Calculated properties

## LiAsTeO6 in P42nm
G₀W₀@r2SCAN results
computed band gap by G0W0: 3.35 eV

## dibarium nitride in No. 160
r2SCAN+rVV10 results
density: 4.78 g/cm³
energy above competing phases: 113 meV/atom
cohesive energy: 3.61 eV/atom
states at Fermi level: 0.31 per eV per atom

## Ca₅Mg₄V₆O₂₄ (calcium magnesium vanadium oxide) in No. 70
HSE06 (on a learned potential's structures, which DFT didn't relax again where its forces were small, with any size correction from that potential's own relaxations, and in HSE06's lattice) results
migration barrier for interstitial Cu along the easiest path, by HSE06: 2.88 eV

## Ag₂Si₂O₅ in No. 37
r²SCAN results
density: 4.48 g/cm³
energy above competing phases: 68 meV/atom
cohesive energy: 5.25 eV/atom

## NaTeO3 in P21/c
r2SCAN+rVV10 results
volume: 12.1 Å³ per atom

## Sc2Hf5N8 in I4/mmm
r²SCAN results
net magnetic moment: 0.00 μB per atom

## ScZr5O6 in P-62m
r²SCAN results
net magnetic moment: 0.00 μB per atom

## Sc2Zr3MoN6 in Cmmm
GGA-PBEsol results
density: 6.71 g/cm³
energy above competing phases: 62 meV/atom
states at Fermi level: 0.40 per eV per atom

## Mg3Co2 in P4132, (210) surface
r²SCAN results
surface energy: 1.09 J/m²

## ZnTa3S6 in P63/mcm
GGA-PBEsol results
net magnetic moment: 0.00 μB per atom

## Mn₂Ru₃Sn intermetallic in No. 164
r²SCAN results
volume: 14.5 Å³ per atom

## Ni₄₃Au₁₄Al₂ intermetallic in No. 147
r²SCAN results
remark: the magnetic order is undecided
net magnetic moment: 0.49 μB per atom

## Sc₃O₄F in No. 36
r²SCAN results
hole self-trapping energy: 0.73 eV
depth of the self-trapped hole's level: 1.98 eV

## ZnBe₂N₂ (zinc beryllium nitride) in No. 166
r2SCANh results
computed least direct gap: 2.80 eV
density: 4.19 g/cm³
energy above competing phases: 129 meV/atom

## Hf₂ZrAl intermetallic in No. 139
r²SCAN results
formation energy: -0.23 eV per atom

## Ta₃GaGe₅ (tantalum gallium germanide) in No. 5
r²SCAN results
shear modulus: 121 GPa
Young's modulus: 291 GPa

## LiPt3 in Pm-3m
r²SCAN results
shear modulus: 92 GPa
Young's modulus: 241 GPa

## Ba₃NF₃ in No. 148
r2SCAN+rVV10 results
bulk modulus: 46 GPa

## Ba₂Te₃Se₃ in No. 8
HSE06 results
computed least direct gap: 1.73 eV
computed band gap with spin-orbit coupling: 1.66 eV

## CsRbSn₂P₂ (cesium rubidium tin phosphide) in No. 156, (10-10) surface
r²SCAN results
remark: may be polar
surface energy: 0.41 J/m²

## Zn₂BeWN₄ (zinc beryllium tungsten nitride) in No. 82
TASK results
computed band gap: 3.11 eV

## Ba₃Lu₄O₉ (barium lutetium oxide) in No. 155
r²SCAN results
shear modulus: 58 GPa
Young's modulus: 150 GPa

## KAgIn₂S₄ (potassium silver indium sulfide) in No. 121
GGA-PBEsol results
formation energy: -0.60 eV per atom

## In₂WO₄ (indium tungsten oxide) in No. 5
HSE06 results
computed band gap: 2.82 eV